First-principles data

1. (110)-oriented BaCaCdAs2 surface (space group Cmc21), film 8.6 angstroms in thickness: r2SCAN electron affinity 2.04 eV
2. Hf2ZrS4Se2, neutral hafnium vacancy (VHf) (site 2 of 2) in a sheet, supercell of 36 atoms: HSE06 (remark: doubtful) electron affinity 6.65 eV
3. (110)-oriented FeBi2F8 surface (space group C2/m), film 11.5 angstroms in thickness: HSE06 electron affinity 2.50 eV
4. (010)-oriented GaAlBAs3 surface (space group Cm), film 9.4 angstroms in thickness: HLE17 electron affinity 4.90 eV